## freestanding (101)-oriented tetragonal ZrO₂ (P42/nmc) thin film with a thickness of 6 cation layers, indexed on a 3.6 × 3.6 × 5.2 Å cell, bare, doped with 1 Nb for Zr and 1 N for O per 45 Å² cell, dopants in the second cation layer
one-shot HSE06 on r²SCAN+rVV10 orbitals and geometries results
remark: the same calculation in r2SCAN+rVV10 missed its lab check
segregation energy from the film's middle (negative if favorable): -0.181 eV per Nb